Calculated properties

When an H atom (neighbours Zn at 1.73 Å (which has 3 O), In at 2.06 Å (5 O), In at 2.29 Å (5 O); nearest O at 2.72 and 2.76 Å) at an O vacancy holding one H (charge -1; as H on metal; the missing O was bonded to 2 In and 2 Zn; nearest metals Zn at 1.8 Å, In at 2.1 Å, Zn at 2.1 Å, In at 2.4 Å and Ga at 3.3 Å) in a-InGaZnO4 obtained at a quenching rate of 270 K ps⁻¹ is calculated with LAK on r2SCAN geometries (remark: such values missed their lab check, which had only other elements; a learned potential made the glass; it may ionize in a larger cell; metals trap two of the electrons, and in HSE06 such forms are almost never as stable as charge +1), the ²H NMR quadrupolar coupling parameter C_Q is 0.039 MHz and the asymmetry parameter of the nuclear quadrupole interaction is 0.73.